r2SCAN meta-GGA predicts that Sr2RhIrO8 (P-1) has an energy of formation of -1.53 eV per atom. r2SCAN meta-GGA predicts that Nb3Pt4Al2 (C2/m, no. 12) has an energy of formation of -0.84 eV per atom. r2SCAN meta-GGA predicts that Ir3In4 (R-3m, no. 166) has an energy of formation of -0.22 eV per atom. r2SCAN meta-GGA predicts that La9Ga4 (I4/m, no. 87) has an energy of formation of -0.46 eV per atom. r2SCAN+rVV10 gives ZnHfCl6 (P-31c, no. 163) an energy of formation of -1.89 eV per atom. r2SCAN+rVV10 predicts that RbTlI2 (R-3m, no. 166) has an energy of formation of -1.20 eV per atom. r2SCAN meta-GGA predicts that Y2RuRhGe2 (Pmc21, no. 26) has an energy of formation of -0.92 eV per atom. r2SCAN+U+rVV10 gives Mn3Ga2Br8 (C2/m) an energy of formation of -0.99 eV per atom. r2SCAN meta-GGA gives V2Zn3 (I4/mmm, no. 139) an energy of formation of -0.13 eV per atom. r2SCAN meta-GGA predicts that TaVP4 (Cm) has an energy of formation of -0.68 eV per atom. r2SCAN+rVV10 predicts that lanthanum bismuthide (Fm-3m, no. 225) has an energy of formation of -1.30 eV per atom. In experiments on it, the formation enthalpy is -53 kcal/mol, or -1.15 eV/atom (NaCl type). r2SCAN meta-GGA gives Tm3Ir (Pnma, no. 62) an energy of formation of -0.71 eV per atom. r2SCAN meta-GGA predicts that MnNiIr2 (I4/mmm, no. 139) has an energy of formation of -0.20 eV per atom. r2SCAN+rVV10 gives CuAuI2 (Pm, no. 6) an energy of formation of -0.05 eV per atom. r2SCAN meta-GGA gives MgHg2F6 (P42/mnm, no. 136) an energy of formation of -2.30 eV per atom. r2SCAN meta-GGA gives Sc5Cu4Ag (P4/mmm, no. 123) an energy of formation of -0.27 eV per atom. r2SCAN meta-GGA gives TaIrCuGa (F-43m, no. 216) an energy of formation of -0.38 eV per atom. r2SCAN meta-GGA gives CaYCu2 (P4/mmm, no. 123) an energy of formation of -0.12 eV per atom. r2SCAN+rVV10 gives C13H10CuN2O4 (P21) an energy of formation of -0.25 eV per atom. r2SCAN meta-GGA gives La2CoCuGe4 (Amm2) an energy of formation of -0.67 eV per atom. r2SCAN meta-GGA gives CeThPu2N4 (P2/m, no. 10) an energy of formation of -1.67 eV per atom. r2SCAN meta-GGA gives La2IrPd3Ge4 (P-4m2, no. 115) an energy of formation of -0.86 eV per atom. r2SCAN+rVV10 predicts that Ca4SbAsBr2 (P2/m, no. 10) has an energy of formation of -1.69 eV per atom. r2SCAN meta-GGA predicts that Ag4AuO4 (I4/m, no. 87) has an energy of formation of -0.13 eV per atom.